Calculated properties

[HSE06] copper nitride (Cu3N) [Pm-3m, no. 221]: theoretical E_g^dir = 1.69 eV; vs lab value: Cu3N (Pm-3m): smallest direct gap 2.22 eV (film, deposited at N2 flow ratio 0.7, 5.0 Pa, Tauc plot)
[r²SCAN0] K2Mn(SO4)2·2H2O [P-1]: theoretical E_g^dir = 7.34 eV
[LC-ωPBE] ZB InP, on the r2SCAN+rVV10 structure: theoretical E_g^dir = 5.90 eV; vs lab value: band gap 1.34 eV (298 K)
[vdW-DF-cx] YCsTe3O8 [R-3, no. 148]: theoretical E_g^dir = 3.36 eV